Computed values

Crystal	Symmetry	System	Functional	Computed band gap [eV]
Sb₂Te₃	-	sheet	DFT-LDA	0.68
Bi₂CaMg₂	P3̄m1	+1% biaxial strain in the (0001) plane, other dimensions held	HSE06@PBE	1.03